A Ga atom (bonded to 4 O; 3.00 Å from the defect) at interstitial H (charge +1; as a hydroxyl; nearest metals Ga at 2.3 Å, Ga at 2.4 Å, Ga at 2.7 Å, Ga at 2.7 Å and Ga at 3.0 Å) in amorphous Ga2O3 (a-Ga2O3) was studied in DFT-r2SCAN (remark: not checked against measurements; a learned potential made the glass; without the cell's charged background, about 0.2 eV higher per unit of positive charge; with the core hole its sign may differ), where its initial-state Ga 1s binding-energy shift (relative to its element's mean in the defect-free film) equals -0.03 eV and its initial-state Ga 1s binding-energy shift (relative to the same atom without the defect) equals 0.09 eV. A Ga atom (bonded to 4 O; 2.37 Å from the defect) at interstitial H (charge -1; as a hydroxyl; nearest metals Ga at 2.4 Å, Ga at 2.5 Å, Ga at 2.6 Å, Ga at 3.0 Å and In at 3.1 Å) in amorphous In-Ga-Zn oxide (In:Ga:Zn = 1:4:1) was studied in DFT-r2SCAN (remark: not checked against measurements; a learned potential made the glass; metals trap two of the electrons, and in HSE06 such forms are almost never as stable as charge +1; without the cell's charged background, about 0.2 eV higher per unit of positive charge; with the core hole its sign may differ), where its initial-state Ga 1s binding-energy shift (relative to its element's mean in the defect-free film) equals 0.04 eV and its initial-state Ga 1s binding-energy shift (relative to the same atom without the defect) equals -0.04 eV.